Simulation summary

r²SCAN gives the Y2IrAl8 (112) surface [P4/mmm, no. 123] a workfunction of 4.08 eV.
r²SCAN gives SrGa2 [P6/mmm, no. 191] (face: (0 0 1), rich: Ga) a (001) surface energy γ for the lowest-energy termination at the gallium-rich limit of 0.77 J m⁻² and a work function of the most stable (001) termination in the Ga-rich limit of 3.75 eV.
the study of adsorption in HSE06 (starting from r2SCAN's structures) predicts that the (10-10) surface of Hf2TiN [P63/mmc] has an O adsorption energy (HSE06) of -3.603 eV.
r2SCAN+rVV10 gives hexagonal WSi2 (nonmagnetic calculation) a ΔE_f of -0.26 eV/atom. Experiment gives WSi2 (I4/mmm) a formation enthalpy of -94.1 kJ/mol, or -0.325 eV/atom (298 K).
r²SCAN predicts that Sc4PS3 [I4/mmm, no. 139] has a ΔE_f of -2.05 eV/atom.
HSE gives SmBiOS2 [P4/nmm, no. 129] (remark: 4f levels left out) a theoretical E_g^dir of 1.15 eV.
r²SCAN predicts that the Ag3HfTe4 (110) surface [P-43m, no. 215] has a surface formation energy of 0.38 J m⁻².
HSE06+D3 gives Ge2Sb2Te4S [P-3m1, no. 164] a magnetization M of 0.00 μB/atom.
r2SCAN, against HSE06's band edges gives interstitial Fe in zircon-type ScPO4 [I41/amd] a donor ionisation energy (E_C − E_D) of 1.48 eV, an acceptor level above the VBM of 5.23 eV and a depth of the deepest CTL from the closest band edge of 3.21 eV.
an optimally tuned hybrid (PBE-based, with a spin-orbit correction) gives CaHgO2 [R-3m] a theoretical E_g,dir − E_g,fund (OT hybrid functional) of 0.45 eV.
r²SCAN predicts that interstitial P in Co2MnSn [Fm-3m] has an E_b of one added P atom of -2.83 eV, a relaxation volume of one P interstitial of 26.6 Å³ and a P-induced change in net cell magnetic moment (one atom added) of 1.89 Bohr magnetons.
GGA-PBEsol predicts that SrMg2Ag4 [I4/mmm, no. 139] has a ΔE_f of -0.24 eV/atom.
r²SCAN gives interstitial B in CdO [Fm-3m] an E_b of one added B atom of -0.51 eV, a relaxation volume of one B interstitial of 26.5 Å³ and a B-induced change in net cell magnetic moment (one atom added) of 0.00 Bohr magnetons.
r2SCAN+rVV10 gives Rb2Cu2SnTe4 [Fmm2, no. 42] an atomic volume of 30.6 Å³/atom.
r²SCAN predicts that the Sc5ZrN4 (11-2) surface [C2/m, no. 12] has a workfunction of 2.60 eV.
r²SCAN predicts that NaTbO2 [I4_1/amd, no. 141] has an atomic volume of 13.8 Å³/atom.
HSE predicts that RaPbCl2F2 [P4mm, no. 99] has a magnetization M of 0.00 μB/atom.
r²SCAN gives the Ti4PbC3 (0001) surface [P6_3/mmc, no. 194] a workfunction of 4.74 eV.
r2SCAN+rVV10 predicts that the (101) surface of BaZnBiAs [I4/mmm] has a surface formation energy of 0.63 J m⁻².
evGW0 from r2SCAN gives KLiCdO2 [C2/m, no. 12] an evGW0 direct band gap of 3.71 eV.
r2SCAN+rVV10 gives Er2TeS [R3m, no. 160] a modulus of rigidity (G) of 54 GPa and an E-modulus of 135 GPa.
r²SCAN gives Ba4AgAuO6 [Cmcm] a modulus of rigidity (G) of 36 GPa and an E-modulus of 93 GPa.
GGA-PBEsol gives Y4ZrSi3 [P-31m, no. 162] a ΔE_f of -0.77 eV/atom.
HSE predicts that MnTaO4 [I4_1md, no. 109] has a theoretical E_g^dir of 2.66 eV and a theoretical E_g (with SOC) of 2.65 eV.